- NbRh5Si (P4/mmm), neutral N interstitial, 28-atom cell: PBEsol N(E) within ~0.4 eV of E_F 0.703 states/eV per atom
- Th2S2SeH2 (R-3m, No. 166), sheet, 2 layers thick: rVV10 energy of cleavage 0.37 J m⁻²
- NbVN2 (Imm2), (100) surface, 5.7 Å film: r2SCAN (remark: doubtful) maximum site-projected spin moment 1.553 μB
- In6Sn7 (R-3m, No. 166): MACE-MPA-0 (machine-learned potential) (remark: without LO-TO splitting) highest phonon wavenumber at q = 0 (without LO–TO splitting) 133 cm^-1
- TiRhCu2 (I4/mmm, No. 139): PBEsol+DMFT highest long-lived on-site d-electron moment in the paramagnetic (PM) phase 0.090 μB, maximum short-time (τ = 0) d-shell moment 1.604 μB, quasiparticle mass enhancement 1.095
- PbSnSe2, neutral Pb-on-Se antisite (next to 3 Pb) in a sheet, 36-atom cell, from the pure elements: HSE06 (remark: doubtful: it includes the strain energy of another functional's geometry) E_f 1.94 eV
- (010) Mg2YNi surface (Cmcm, No. 63), thickness t = 9.9 Å: HSE06 calculated energy band gap 0.00 eV
- Rb2LiCdF6 (Fm-3m), K substituting for Li, 1 in 4: PBEsol energy of substitution 1.31 eV
- Ga3AlP3Sb (Amm2, No. 38), Zn substituting for Al, 1/4 substitution: r2SCAN energy of substitution 0.72 eV
- C15 NbCo2, Rh substituting for Nb, 1/8 substitution: v2-sregTM (remark: doubtful: the cells may be in different spin or electronic states, so their differences needn't come from the stated change) N(E) within ~0.4 eV of E_F 1.361 states/eV per atom, net spin magnetization integrated over the cell 20.25 μB
- L12 TiPt3 (Pm-3m), Sc substituting for Pt, 1 in 24: PBEsol N(E) within ~0.4 eV of E_F 0.720 states/eV per atom
- (100) HfTaSi surface (P4/nmm, No. 129), thickness t = 9.5 Å: r²SCAN+SOC surface energy γ 2.62 J m⁻²
- (001) Hf2Zn3 surface (Cmcm, No. 63), thickness t = 6.3 Å: HISS (remark: doubtful: it includes the strain energy of another functional's geometry) surface energy γ 1.84 J m⁻²
- NaH3O2 (Pbca, No. 61), sheet, layer number N = 1: HSE06+D3 effective mass of electrons 0.75 m_e
- Sr3PdSn3Bi2 (P-62m, No. 189): BEEF-vdW N(E) within ~0.2 eV of E_F 0.495 states/eV per atom
- (010) WRh2Co surface (Ama2, No. 40), thickness t = 9.2 Å: PBEsol (remark: doubtful) maximum site-projected spin moment 0.552 μB